DFT results

- monoclinic SrCaGaGeN (P2₁/m, #11), electron carriers: r²SCAN + SOC (remark: The undoped crystal's own electrons and holes change the coefficient by 10 μV/K or more up to 10¹⁸ per cm³ at 300 K, up to 10²⁰ at 600 K and up to 10²⁰ at 900 K, and the second set's often at heavier doping and lower temperature too. Those values, of which some even have their sign reversed, hang on the gap, and on giving electrons and holes the same relaxation time. r2SCAN usually makes a gap too narrow. HSE06 gives these bands a gap of 0.49 eV) Seebeck coefficient at 300 K (doping 1e+18 per cm³) -155 μV/K, Seebeck coefficient at 300 K (doping 1e+19 per cm³) -354 μV/K, Seebeck coefficient at 300 K (doping 1e+20 per cm³) -171 μV/K, Seebeck coefficient at 300 K (doping 1e+21 per cm³) -43 μV/K
- orthorhombic SrTi₂O₅ (Cmcm, #63), hole transport: r²SCAN + SOC Seebeck coefficient at 300 K (doping 1e+18 per cm³) 635 μV/K, Seebeck coefficient at 300 K (doping 1e+19 per cm³) 437 μV/K, Seebeck coefficient at 300 K (doping 1e+20 per cm³) 240 μV/K, Seebeck coefficient at 300 K (doping 1e+21 per cm³) 63 μV/K
- CsAgCl2 (P4/nmm), electrons: HSE06 + SOC Seebeck coefficient at 300 K (doping 1e+18 per cm³) -362 μV/K, Seebeck coefficient at 300 K (doping 1e+19 per cm³) -176 μV/K, Seebeck coefficient at 300 K (doping 1e+20 per cm³) -51 μV/K
- Ba3Al2S6 (C2/c), electrons: HSE06 + SOC Seebeck coefficient at 300 K (doping 1e+18 per cm³) -595 μV/K, Seebeck coefficient at 300 K (doping 1e+19 per cm³) -398 μV/K, Seebeck coefficient at 300 K (doping 1e+20 per cm³) -206 μV/K, Seebeck coefficient at 300 K (doping 1e+21 per cm³) -64 μV/K